formula; space group; theory; result
CoRuIr2; P4/mmm; r2SCAN; "sizes of spin moments (with spin-orbit coupling, Co) 1.95 μB; sizes of spin moments (with spin-orbit coupling, Ru) 0.30 μB; sizes of spin moments (with spin-orbit coupling, Ir) 0.26 μB; net spin moment (with spin-orbit coupling) 2.08 μB per formula unit"
CaTe4Tl2U; No. 10; r2SCAN+rVV10; sizes of spin moments (with spin-orbit coupling, U) 2.08 μB
I6Mn2V; No. 12; r2SCAN+U+rVV10; "sizes of spin moments (with spin-orbit coupling, Mn) 4.63 μB; sizes of spin moments (with spin-orbit coupling, V) 2.71 μB"
Cl8HgKMn2; No. 2; r2SCAN+U+rVV10; "sizes of spin moments (with spin-orbit coupling, Mn) 4.15 μB; net spin moment (with spin-orbit coupling) 9.00 μB per formula unit"
BaI6U; No. 9; r2SCAN+rVV10; "sizes of spin moments (with spin-orbit coupling, U) 1.95 μB; net spin moment (with spin-orbit coupling) 1.92 μB per formula unit"
CmCd3P3; P63/mmc; r2SCAN; sizes of spin moments (with spin-orbit coupling, Cm) 6.55 μB
GdNa2O6Os; No. 12; r2SCAN; "sizes of spin moments (with spin-orbit coupling, Gd) 6.80 μB; sizes of spin moments (with spin-orbit coupling, Os) 0.27 μB"
NPaSn; No. 129; r2SCAN; "sizes of spin moments (with spin-orbit coupling, Pa) 0.33 μB; net spin moment (with spin-orbit coupling) 0.66 μB per formula unit"